Calculations on tungsten-doped c-SrTiO3 (Pm-3m) (W on 12.5% of Ti sites, 2.1×10²¹ W atoms per cm³) (without spin-orbit coupling, periodic arrangement of neutral dopant atoms, undoped bulk r2SCAN cell dimensions) with r²SCAN (remark: not checked against measurements) yield a VBM energy of the doped crystal relative to the pristine VBM, after alignment at the host cores of -0.237 eV, an unfolded weight at the valence band edge E_v of 99 %, a fraction of the valence band edge state on tungsten of 0.0 %, a CBM energy of the doped crystal relative to the pristine CBM, after alignment at the host cores of -0.184 eV, a spectral weight retained by the conduction band edge of 70 % and a W character of the CBM of 29 %.
Calculations on a Zn atom (bonded to 4 O; 2.72 Å from the defect) at interstitial H (charge -1; as a hydroxyl; nearest metals Zn at 2.5 Å, Zn at 2.7 Å, In at 2.8 Å, In at 2.8 Å and In at 3.0 Å) in amorphous indium-zinc oxide (1:1 In:Zn) with r²SCAN (remark: not checked against measurements; a learned potential made the glass; it may ionize in a larger cell; metals trap two of the electrons, and in HSE06 such forms are almost never as stable as charge +1; without the cell's charged background, about 0.2 eV higher per unit of positive charge; with the core hole its sign may differ) yield an initial-state contribution to the Zn 1s binding energy shift from the average over Zn atoms in the defect-free film of 0.49 eV and an initial-state zinc 1s core-electron binding energy minus that of the same atom without the defect of 0.20 eV.
Calculations on a Ga atom (bonded to 4 O; 3.99 Å from the defect) at interstitial H (charge -1; as a hydroxyl; nearest metals Ga at 2.4 Å, Ga at 2.8 Å, Zn at 2.8 Å, In at 2.9 Å and In at 3.1 Å) in amorphous oxide with a metal composition of In:Ga:Zn = 2:3:1 with HSE06 on r2SCAN geometries (remark: such values missed their lab check; a learned potential made the glass; it may ionize in a larger cell; metals trap two of the electrons, and in HSE06 such forms are almost never as stable as charge +1; includes a lasting rearrangement of the glass) yield a quadrupole interaction constant C_Q of the ⁷¹Ga nucleus of -11.1 MHz.
With r²SCAN, we obtain for an excess helium atom in a-Ti42Si8N50 (in one cell, at the highest saddle of the easiest endless path, with nearby atoms Ti 1.96, N 2.17, N 2.25 Å away) (remark: a learned potential made the glass) a q_Bader(He) of -0.07 e, an estimated helium partial volume v_He of 4.2 Å³ and a largest displacement of any host atom (here Ti) of 0.69 angstrom.
Calculations on interstitial H in amorphous In-Ga-Zn-O with an In:Ga:Zn atomic ratio of 2:1:1 (S5 (171-atom structural model)) with r2SCAN + transition-state theory (remark: a learned potential made the glass; not checked against measurements) yield a proton-to-deuteron diffusion coefficient ratio at 100 °C of 1.5, a proton-to-deuteron diffusion coefficient ratio at 200 °C of 1.5, a proton-to-deuteron diffusion coefficient ratio at 300 °C of 1.5 and a proton-to-deuteron diffusion coefficient ratio at 400 °C of 1.5.
With r2SCAN with semicore states, we obtain for an O atom (bonded to 2 In and 2 Zn at 1.95 to 2.18 Å) in amorphous indium-zinc oxide (1:3 In:Zn) (pristine structure from quench run 7) (remark: such values missed their lab check; a learned potential made the glass) a NQCC C_Q for ¹⁷O of 3.69 MHz.
With TASK, we obtain for interstitial oxygen near the interface of an Al2O3 layer on As-terminated In0.5Ga0.5As(001) (3.1 Å into the In0.5Ga0.5As from interface 1, the upper As-terminated (001) face of In0.5Ga0.5As against Al2O3, bonded to 1 As + 1 Ga at charge 0, bonded to 1 Al + 1 Ga at charge -2) (remark: one site in one model; shallow levels aren't counted; its depth differs with its charge) a stable charge state at the VBM of In0.5Ga0.5As of 0.00 e and an equilibrium charge state with E_F at the conduction band edge of In0.5Ga0.5As of -2 e.
With harmonic transition-state theory on RPBE//rev-vdW-DF2, we obtain for the reaction Si2Cl6* → SiCl2SiCl3* + Cl* on Si-terminated PtSi(011) (axes b < a < c) precovered with 3.8 CH2CHCH2 per nm² (slab area 1.58 × 10⁻¹⁴ cm² per cell) (remark: the barrier may be too high, as the path starts above the reactants' lowest state; the barrier may be too low, as DFT didn't follow the whole path; may be too fast, as any rise to the separated fragments isn't counted) a common logarithm of the reaction probability per surface collision from the gas phase at 300 °C, layer blocking not included of -18.3.
With HSE06, we obtain for the F_i-Te_Si complex in elemental silicon (charge 0, spin 1/2, about C3v symmetry, nucleus: Te with 4 Si at 2.61 to 2.90 Å, part of the defect, 2.61 Å from the atom with the most spin) (remark: the cell is far too small for this state; sensitive to the k-mesh) a spin-up minus spin-down electron count in the atom's Voronoi cell of 0.032 electrons, a spin-up minus spin-down s occupation in the atom's PAW sphere of 0.022 electrons, a PAW-sphere p spin population of the atom of 0.001 electrons and an integrated d spin density inside the atomic PAW sphere of 0.003 electrons.
Calculations on cleavage on the (110) plane of SnO2 (space group P42/mnm) (rutile-type structure, cut between atomic planes 0.75 Å apart, with O outermost on both sides) with r²SCAN yield a decohesion stress at 0.15 Å opening without atomic relaxation of 19.2 GPa, a decohesion stress at 0.3 Å opening without atomic relaxation of 26.2 GPa, a decohesion stress at 0.45 Å opening without atomic relaxation of 27.4 GPa, a decohesion stress at 0.6 Å opening without atomic relaxation of 25.6 GPa, a decohesion stress at 0.8 Å opening without atomic relaxation of 21.6 GPa and a decohesion stress at 1.05 Å opening without atomic relaxation of 16.0 GPa.
Calculations on a Mo_Ti center in rutile (titanium(IV) oxide) (charge 0, spin 1, about C2h symmetry, nucleus: Ti with 6 O at 1.93 to 2.00 Å, 3.59 Å from the atom with the most spin, mean of 2 alike) with HSE06 (remark: not checked against measurements) yield a ⁴⁷Ti QCC of -17.9 MHz and a η_EFG of 0.27.
With HSE06 ΔSCF on r2SCAN+rVV10 geometries, we obtain for a surface Hf atom (bonded to 4 O and 2 F, and to Cl of the adsorbate; 1.0 Å below the adsorbate-free surface's top heavy atom; Hf-O 1.93 to 2.24 Å, Hf-F 2.09 to 2.12 Å, Hf-adsorbate Cl 2.97 Å) beside intact adsorbed AlCl3 on fluorinated monoclinic HfO2(001), with 7.6 bridging F per nm² (coverage 0.95 per nm²) (remark: its lab check passed, but had no case like this; one of several forms of this termination; the surface is metastable, as it has a lower form; its calibration, in a metal, may not carry over; less sure for a transition metal in a compound) a Hf 4f7/2 core ionization energy (relative to the vacuum level of the surface with no adsorbate, calibrated using one experimental peak) of 22.79 eV.
Calculations on a Ga atom (bonded to 4 O at 1.83 to 1.98 Å) in amorphous gallium-zinc oxide (2:1 Ga:Zn) (pristine structure from quench run 7) with r2SCAN with semicore states (remark: such values missed their lab check; a learned potential made the glass) yield a quadrupole interaction constant C_Q of the ⁷¹Ga nucleus of 27.6 MHz.
Calculations on an F atom (in a molecule with no bond to the surface; bonded to Cl) of intact adsorbed ClF3 on silylated SiO2 (α-cristobalite, (101) face) with 2.4 –OSi(CH₃)₃ and 2.4 residual OH per nm² (areal coverage of 0.61 per square nanometer) with PBEsol ΔSCF on r2SCAN+rVV10 geometries (remark: its lab check passed, but had no case like this; one of several forms of this termination; at best metastable, as a reacted form is lower; less sure, as electrons probably drifted into a level that the hole pulls down; a charge-transfer final state, so the main line may lie higher) yield a F 1s core ionization energy (relative to the vacuum level of the surface with no adsorbate, calibrated using one experimental peak) of 692.02 eV.
Calculations on MgZnO2 in space group Pmc2₁ doped to 2.6×10²¹ cm⁻³ with Nb on the Mg sublattice (12.5% of sites) (ordered alloy, neutral dopants in a periodic supercell, undoped r2SCAN lattice parameters, without SOC) with TASK on r2SCAN geometries (remark: not checked against measurements) yield a magnetic moment per impurity atom of 2.12 Bohr magnetons, an atom-resolved magnetic moment M(Nb) of 1.58 Bohr magnetons and a local magnetic moment on the neighbors of Nb of 0.01 Bohr magnetons.
Calculations on the HfSSe-on-ZrS2 bilayer, AbC BcA stacked, with the HfSSe layer ordered S-Hf-Se upward (atomic planes listed from the bottom, A/B/C for anions, layers strained to share one in-plane unit cell) with r2SCAN+rVV10 (remark: not checked against measurements) yield a calculated energy band gap of 0.78 eV.
Calculations on the reaction Al(dmap)(CH3)2* → Al(CH3)2* + dmap* on Al/Cu-terminated η2-CuAl(001) (axes b < c < a) (dmap: 1-dimethylamino-2-propoxide) with rev-vdW-DF2 (remark: the barrier may be too low, as DFT didn't follow the whole path) yield a breaking Al-O bond distance at the TS of 2.98 angstrom, a transition-state imaginary-mode wavenumber with immobile slab atoms, sign dropped of 44 1/cm, a net Bader charge on the adsorbate in the activated complex of -0.70 e and a zero-point energy correction to the forward activation energy of -0.04 eV.
With r2SCAN+rVV10, we obtain for the etch step (*Ge)GeH3 + HF(g) + H2O(g) → *GeH + GeH3F(g) + H2O(g) (HF breaking the last Ge-Ge back bond, with H2O as the proton's relay) on (111) surface of germanium with every outermost atom terminated by a single hydrogen atom (simulation box with 1.25 nm² in-plane area) a Δμ per cell along the outward normal (final minus initial surface, any gaseous product removed) of -0.01 e Å.
With LAK on r2SCAN geometries, we obtain for a Ga atom (bonded to 4 O; 3.85 Å from the defect) at an O vacancy (charge 0; the missing O was bonded to 1 In and 2 Ga; nearest metals Ga at 1.3 Å, Ga at 1.8 Å, In at 2.4 Å, Ga at 3.3 Å and Ga at 3.6 Å) in amorphous indium-gallium oxide (1:5 In:Ga) (remark: such values missed their lab check; a learned potential made the glass) a quadrupole interaction constant C_Q of the ⁷¹Ga nucleus of -16.8 MHz.
With HSE06, we obtain for an interstitial of Fe within the atomic layer of free-standing single-layer InSe (remark: the same atoms are lower as another defect; such sites, shapes and spins missed their lab check) a μ_spin, net, at charge +2 of 4 Bohr magnetons, a Fe–Se bond length to the nearest neighbor (q = +2) of 2.40 angstrom, a Bader charge on Fe (q = +2) of 0.65 e, a μ_spin, net, at charge +1 of 3 Bohr magnetons, a Fe–Se bond length to the nearest neighbor (q = +1) of 2.37 angstrom and a Bader charge on Fe (q = +1) of 0.43 e.
Calculations on Al(CH3)2 on the Al-terminated (110) surface of γ-TiAl bearing 17.5 F atoms per nm² (slab area 1.37 × 10⁻¹⁴ cm² per cell) with RPBE//rev-vdW-DF2 (remark: the same calculation in rev-vdW-DF2 missed its lab check on clean surfaces; the surface itself rearranges; the layer has a lower arrangement that the search missed; the search may have missed a lower arrangement of the layer; may include a further rebuilding of the surface) yield a formation energy, ΔE_form, using solid Al, CH4 gas and H2 gas as references of 0.31 eV.
Calculations on the V_Al-Y_Al complex in aluminium nitride (charge -3, atom: Y with 5 N at 2.08 to 2.48 Å, part of the defect) with PBEsol ΔSCF on r2SCAN geometries (remark: such values missed their lab check, which had only other elements) yield a ΔE_B(Y 3d) relative to Y_Al (q = 0) of -1.50 eV.
Calculations on the aqueous equilibrium [WO4]²⁻ + C2H5NO2 ⇌ [WO3(C2H3NO2)(H2O)]²⁻ (ligand, in any protonation state: acetohydroxamate) with r2SCAN-D4/SMD//B3LYP-D4 with 12 explicit outer waters (remark: not checked against measurements, and ωB97M-V/SMD's mean absolute error on binding constants is 2.5 log units) yield a logarithm of the equilibrium constant (log_10 K) at 25 °C of 0.4.
Calculations on a shorted capacitor of wurtzite Al0.67Sc0.33N (0001) between Ti-ended TiN(111) electrodes (8 cation planes thick, ordered alloy with zigzag chains of the rarer cation, rock-salt TiN strained to fit the film, abrupt single-domain model, polarized from bottom to top, with one N vacancy in the layer of cation plane 5 from the bottom, one per 55 Å², neutral cell) with PBEsol on r2SCAN+rVV10 geometries (remark: not checked against measurements; the electrode is strained by up to 5.6%) yield an E_f(vacancy) (vs. N2 at 0 K, uncorrected) of 4.34 eV.